DFT results

Within GGA-PBE, a (100)-oriented surface of TiPdSi<sub>2</sub> (Pmn2<sub>1</sub>) (7.8 Å slab) is found to have a work function Φ of 4.48 eV. Within HSE06@PBE, a (010)-oriented surface of Li<sub>2</sub>HfO<sub>3</sub> (C2/c) (8.9 Å slab) is found to have a calculated energy band gap of 4.83 eV. A neutral missing phosphorus atom (v<sub>P</sub>) (site 2 of 4) in In<sub>5</sub>GaP<sub>4</sub>As<sub>2</sub> (P1) (24-atom simulation cell) was studied in GGA-PBEsol (remark: doubtful), where its total spin magnetic moment of the cell equals 0.195 μB and its maximum atom-resolved spin moment equals 0.018 μB. Within GGA-PBEsol, In<sub>2</sub>GaSb<sub>3</sub> (P3m1) is found to have an a-axis length of 4.517 angstrom, a c lattice constant of 11.08 angstrom, a crystal density of 5.637 g/cm3, an average nearest-neighbor distance of 2.735 angstrom and a min. internuclear distance of 2.652 angstrom. K3BiS4 (Cmc21) was studied in mBJ, where its effective mass of electrons equals 1.70 mₑ. A (001) surface slab of VNi<sub>2</sub> (thickness: approx. 8 Å) was studied in GGA-PBE, where its DOS within ~0.2 eV of E<sub>F</sub> equals 1.411 states/eV per atom. WTiO<sub>4</sub> (Imm2) was studied in GGA-PBEsol, where its enthalpy of formation equals -2.35 eV atom⁻¹. In<sub>3</sub>GaTeSe<sub>3</sub> (Cm) was studied in PET-OMAD-S+D3(BJ) (machine-learned potential), where its enthalpy of formation equals -0.38 eV atom⁻¹.